We ran PBE on CdZnO2 in P-4m2, tetragonal and found that its elastic tensor component C44 is 39.84 GPa, its Voigt-Reuss-Hill Poisson ratio ν_VRH is 0.385, its polycrystalline longitudinal sound velocity is 4.897 km s⁻¹, its polycrystalline shear wave velocity is 2.115 km s⁻¹ and its θ_D from elastic constants is 292.2 K. When NaAgF2 in P4/mmm, tetragonal is calculated with PET-MAD-S 1.6 (machine-learned potential), the elastic tensor component C44 is 11.88 GPa, the Voigt-Reuss-Hill Poisson ratio ν_VRH is 0.393, the polycrystalline longitudinal sound velocity is 3.972 km s⁻¹, the polycrystalline shear wave velocity is 1.671 km s⁻¹ and the θ_D from elastic constants is 233.2 K. We ran EAM (force field) on FeCo2Ni in R-3m, rhombohedral and found that its elastic tensor component C44 is 49.36 GPa, its Voigt-Reuss-Hill Poisson ratio ν_VRH is 0.344, its polycrystalline longitudinal sound velocity is 5.271 km s⁻¹, its polycrystalline shear wave velocity is 2.569 km s⁻¹ and its θ_D from elastic constants is 384.6 K. When PtAuNi2Si2 in P3m1, trigonal is calculated with PET-OMat-S (machine-learned potential), the elastic tensor component C44 is 39.79 GPa, the Voigt-Reuss-Hill Poisson ratio ν_VRH is 0.360, the polycrystalline longitudinal sound velocity is 4.214 km s⁻¹, the polycrystalline shear wave velocity is 1.970 km s⁻¹ and the θ_D from elastic constants is 272.4 K. When In2AsSb in P-4m2, tetragonal is calculated with PBEsol+D3(BJ)+SOC (remark: doubtful), the elastic tensor component C44 is 28.76 GPa, the Voigt-Reuss-Hill Poisson ratio ν_VRH is 0.317, the empirical Vickers hardness estimate is 3.329 GPa, the polycrystalline longitudinal sound velocity is 3.756 km s⁻¹, the polycrystalline shear wave velocity is 1.943 km s⁻¹ and the θ_D from elastic constants is 207.7 K. When Li4CS6O in P31m is calculated with MACE-MPA-0 (machine-learned potential), the elastic tensor component C44 is 17.73 GPa, the Voigt-Reuss-Hill Poisson ratio ν_VRH is 0.276, the polycrystalline longitudinal sound velocity is 5.766 km s⁻¹, the polycrystalline shear wave velocity is 3.210 km s⁻¹ and the θ_D from elastic constants is 415.9 K. We ran PET-OMAD-S (machine-learned potential) on In4B2P3Sb3 in P3m1, trigonal and found that its elastic tensor component C44 is 22.62 GPa, its Voigt-Reuss-Hill Poisson ratio ν_VRH is 0.312, its empirical Vickers hardness estimate is 4.231 GPa, its polycrystalline longitudinal sound velocity is 4.354 km s⁻¹, its polycrystalline shear wave velocity is 2.277 km s⁻¹ and its θ_D from elastic constants is 262.7 K. When GeSSe in P3m1, trigonal is calculated with PBE+D3(BJ), the elastic tensor component C44 is 10.92 GPa and the Voigt-Reuss-Hill Poisson ratio ν_VRH is 0.268. We ran MACE-MPA-0 (machine-learned potential) on HgMgTe2 in P6_3mc, hexagonal and found that its elastic tensor component C44 is 10.82 GPa, its Voigt-Reuss-Hill Poisson ratio ν_VRH is 0.328, its polycrystalline longitudinal sound velocity is 3.056 km s⁻¹, its polycrystalline shear wave velocity is 1.547 km s⁻¹ and its θ_D from elastic constants is 156.6 K. We ran EAM (force field) on Fe2PtPd9 in P4/mmm, tetragonal and found that its elastic tensor component C44 is 85.67 GPa. When wurtzite HgTe in P63mc (on the lattice of CdTe) is calculated with PET-OMAD-S (machine-learned potential), the elastic tensor component C44 is 9.18 GPa, the Voigt-Reuss-Hill Poisson ratio ν_VRH is 0.384, the polycrystalline longitudinal sound velocity is 2.631 km s⁻¹, the polycrystalline shear wave velocity is 1.141 km s⁻¹ and the θ_D from elastic constants is 118.1 K. In the lab, unstrained HgTe (F-43m) shows a Poisson's ratio of 0.35 (290 K, Hill average from single-crystal stiffnesses) and a longitudinal speed of sound of 2.76 km/s (298 K). In the lab, unstrained HgTe (zinc blende, F-43m) shows a Debye temperature of 142 K (from elastic constants). We ran PET-OMat-S (machine-learned potential) on AlAgCu2 in P-3m1, trigonal and found that its elastic tensor component C44 is 32.11 GPa, its Voigt-Reuss-Hill Poisson ratio ν_VRH is 0.360, its polycrystalline longitudinal sound velocity is 4.502 km s⁻¹, its polycrystalline shear wave velocity is 2.107 km s⁻¹ and its θ_D from elastic constants is 291.3 K. We ran LDA on YScN2 in P4/mmm and found that its elastic tensor component C44 is 147.2 GPa. When MnFePt6 in P4/mmm, tetragonal is calculated with PET-OMat-S (machine-learned potential), the elastic tensor component C44 is 101.9 GPa, the Voigt-Reuss-Hill Poisson ratio ν_VRH is 0.324, the polycrystalline longitudinal sound velocity is 4.099 km s⁻¹, the polycrystalline shear wave velocity is 2.092 km s⁻¹ and the θ_D from elastic constants is 282.9 K. When ZrTiS2Se2 in P3m1, trigonal is calculated with MACE-MPA-0+D3(BJ) (machine-learned potential), the elastic tensor component C44 is 5.62 GPa and the Voigt-Reuss-Hill Poisson ratio ν_VRH is 0.301. We ran PET-OMat-S (machine-learned potential) on Al3Sb2As in I-4m2, tetragonal and found that its elastic tensor component C44 is 40.24 GPa. We ran SevenNet-l3i5 (machine-learned potential) on NbCrC in P3m1 and found that its elastic tensor component C44 is 40.01 GPa, its Voigt-Reuss-Hill Poisson ratio ν_VRH is 0.388, its polycrystalline longitudinal sound velocity is 6.282 km s⁻¹, its polycrystalline shear wave velocity is 2.683 km s⁻¹ and its θ_D from elastic constants is 391.3 K. When FeNiTi2O6 in R3, rhombohedral is calculated with PET-OMat-S (machine-learned potential), the elastic tensor component C44 is 51.28 GPa, the Voigt-Reuss-Hill Poisson ratio ν_VRH is 0.332, the polycrystalline longitudinal sound velocity is 7.206 km s⁻¹, the polycrystalline shear wave velocity is 3.615 km s⁻¹ and the θ_D from elastic constants is 548.9 K. We ran PET-OMat-S (machine-learned potential) on GaTaC2 in P6_3mc, hexagonal and found that its elastic tensor component C44 is 40.69 GPa, its Voigt-Reuss-Hill Poisson ratio ν_VRH is 0.336, its polycrystalline longitudinal sound velocity is 5.232 km s⁻¹, its polycrystalline shear wave velocity is 2.599 km s⁻¹ and its θ_D from elastic constants is 362.0 K. When Hf3CN2 in P-3m1, trigonal is calculated with MACE-MPA-0 (machine-learned potential), the elastic tensor component C44 is 170.2 GPa, the Voigt-Reuss-Hill Poisson ratio ν_VRH is 0.249, the polycrystalline longitudinal sound velocity is 6.047 km s⁻¹, the polycrystalline shear wave velocity is 3.494 km s⁻¹ and the θ_D from elastic constants is 506.2 K. When Zr4Co4Sb3P in P-43m, cubic is calculated with PBE, the elastic tensor component C44 is 66.63 GPa, the Voigt-Reuss-Hill Poisson ratio ν_VRH is 0.267, the polycrystalline longitudinal sound velocity is 5.651 km s⁻¹, the polycrystalline shear wave velocity is 3.185 km s⁻¹ and the θ_D from elastic constants is 402.0 K. When ScLiSn in F-43m, cubic is calculated with PBEsol, the elastic tensor component C44 is 38.79 GPa, the Voigt-Reuss-Hill Poisson ratio ν_VRH is 0.249, the polycrystalline longitudinal sound velocity is 4.634 km s⁻¹, the polycrystalline shear wave velocity is 2.679 km s⁻¹ and the θ_D from elastic constants is 323.2 K. When Na6MnO4 in P63mc is calculated with PET-OMat-S (machine-learned potential), the elastic tensor component C44 is 21.51 GPa, the Voigt-Reuss-Hill Poisson ratio ν_VRH is 0.318, the polycrystalline longitudinal sound velocity is 5.294 km s⁻¹, the polycrystalline shear wave velocity is 2.736 km s⁻¹ and the θ_D from elastic constants is 376.7 K. When NaSr2SiI in P4mm, tetragonal is calculated with PET-MAD-S 1.6 (machine-learned potential), the elastic tensor component C44 is 3.72 GPa and the Voigt-Reuss-Hill Poisson ratio ν_VRH is 0.256. We ran PET-OMat-S (machine-learned potential) on KLiMnS2 in I-4m2, tetragonal (remark: not the ground state) and found that its elastic tensor component C44 is 2.89 GPa, its Voigt-Reuss-Hill Poisson ratio ν_VRH is 0.330, its polycrystalline longitudinal sound velocity is 4.097 km s⁻¹, its polycrystalline shear wave velocity is 2.062 km s⁻¹ and its θ_D from elastic constants is 245.6 K. When Zn6S3Se2Te in P3m1, trigonal is calculated with MACE-MPA-0 (machine-learned potential), the elastic tensor component C44 is 21.25 GPa, the Voigt-Reuss-Hill Poisson ratio ν_VRH is 0.307, the polycrystalline longitudinal sound velocity is 4.388 km s⁻¹, the polycrystalline shear wave velocity is 2.316 km s⁻¹ and the θ_D from elastic constants is 271.8 K. When GaAl5N3P3 in P3m1 is calculated with PBEsol, the elastic tensor component C44 is 51.27 GPa, the Voigt-Reuss-Hill Poisson ratio ν_VRH is 0.289, the empirical Vickers hardness estimate is 8.704 GPa, the polycrystalline longitudinal sound velocity is 7.846 km s⁻¹, the polycrystalline shear wave velocity is 4.277 km s⁻¹ and the θ_D from elastic constants is 577.0 K. When Ta5MoN6 in P-6m2, hexagonal is calculated with PET-OMat-S (machine-learned potential), the elastic tensor component C44 is 174.1 GPa, the Voigt-Reuss-Hill Poisson ratio ν_VRH is 0.251, the polycrystalline longitudinal sound velocity is 6.668 km s⁻¹, the polycrystalline shear wave velocity is 3.844 km s⁻¹ and the θ_D from elastic constants is 574.4 K. We ran PET-MAD-S 1.6 (machine-learned potential) on TaNbC2 in P-6, hexagonal and found that its elastic tensor component C44 is 151.7 GPa, its Voigt-Reuss-Hill Poisson ratio ν_VRH is 0.270, its polycrystalline longitudinal sound velocity is 6.705 km s⁻¹, its polycrystalline shear wave velocity is 3.761 km s⁻¹ and its θ_D from elastic constants is 541.1 K. When ZrTaCSi in R3m, rhombohedral is calculated with SevenNet-l3i5 (machine-learned potential), the elastic tensor component C44 is 98.37 GPa, the Voigt-Reuss-Hill Poisson ratio ν_VRH is 0.299, the polycrystalline longitudinal sound velocity is 5.711 km s⁻¹, the polycrystalline shear wave velocity is 3.060 km s⁻¹ and the θ_D from elastic constants is 412.0 K. We ran PET-OMAD-S (machine-learned potential) on HgCd3Zn3Se7 in R3m, rhombohedral and found that its elastic tensor component C44 is 17.25 GPa, its Voigt-Reuss-Hill Poisson ratio ν_VRH is 0.341, its polycrystalline longitudinal sound velocity is 3.682 km s⁻¹, its polycrystalline shear wave velocity is 1.810 km s⁻¹ and its θ_D from elastic constants is 205.1 K. When L10 PdFe in P4/mmm is calculated with EAM (force field), the elastic tensor component C44 is 85.22 GPa, the Voigt-Reuss-Hill Poisson ratio ν_VRH is 0.357, the polycrystalline longitudinal sound velocity is 4.971 km s⁻¹, the polycrystalline shear wave velocity is 2.346 km s⁻¹ and the θ_D from elastic constants is 331.3 K.